{"formula": "Li2Fe2Mo3O12", "sg": "Pbcn", "xc": "r²SCAN+U", "hole mass (along b) [m_e]": 49}